Simulation summary

| Formula | Symmetry | Method | Remark | Result |
|---|---|---|---|---|
| Li3AlN2 | Ia-3 | HSE06 | - | ion-clamped dielectric constant 4.13; refractive index n 2.03; birefringence 0.000; electronic zero-frequency reflectivity R(0) 0.116; electronic polarizability 6.38 Å³ per formula unit |
| Tl2TeCl6 | Fm-3m, no. 225 | r2SCAN and r2SCAN+rVV10 | has imaginary modes | ion-clamped dielectric constant 4.25; refractive index n 2.06; birefringence 0.000; electronic zero-frequency reflectivity R(0) 0.120; electronic polarizability 31.0 Å³ per formula unit; highest LO frequency of the IR-active modes 298 cm-1 |
| Cu3P11 | Cm | HSE06 | - | ion-clamped dielectric constant 10.7; refractive index n 3.27; birefringence 0.108; electronic zero-frequency reflectivity R(0) 0.282; electronic polarizability 45.9 Å³ per formula unit |
| KGaP4O12 | C2/m, no. 12 | HSE06 | - | ion-clamped dielectric constant 2.26; refractive index n 1.50; birefringence 0.015; electronic zero-frequency reflectivity R(0) 0.041; electronic polarizability 18.4 Å³ per formula unit |